First-principles data

Within RPBE//rev-vdW-DF2, the reaction Ru(Me-amd)2(CO)2* → Ru(CH3NC(CH3)NCH2)(Me-amd)(CO)2* + H* on Ru(0001) precovered with 5.7 CO per nm² (1.59 nm² cell, Me-amd: N,N'-dimethylacetamidinate) (remark: the clean surface was searched harder than the layer) is found to have a ΔE_TS relative to the clean surface (gas-phase reference for both) of 2.21 eV. Within RPBE//rev-vdW-DF2, the reaction Rh(acac)(cod)* → Rh(cod)* + acac* on Rh(211) precovered with 11.2 B per nm² (1.78 nm² cell, acac: acetylacetonate, cod: 1,5-cyclooctadiene) (remark: the clean surface was searched harder than the layer; it binds differently on the clean surface) is found to have a ΔE_TS relative to the clean surface (gas-phase reference for both) of 0.28 eV. the reaction HCOOH* → COOH* + H* on Mo(110) precovered with 2.3 acac per nm² (1.75 nm² cell, acac: acetylacetonate) was studied in rev-vdW-DF2 (remark: this method missed its lab check on clean surfaces' barriers; the layer has a lower arrangement that the search missed; the saddle is mainly another motion than the bond's breaking; the clean surface's cell may differ in width), where its ΔE_TS relative to the clean surface (gas-phase reference for both) equals 0.25 eV. HCOOH(ads) → COOH(ads) + H(ads) on Ir(111) with 1.9 nm⁻² of preadsorbed hexafluoroacetylacetonate (1.61 nm² cell, hfac: hexafluoroacetylacetonate) was studied in rev-vdW-DF2 (remark: this method missed its lab check on clean surfaces' barriers; the clean surface's cell may differ in width), where its ΔE_TS relative to the clean surface (gas-phase reference for both) equals 0.03 eV.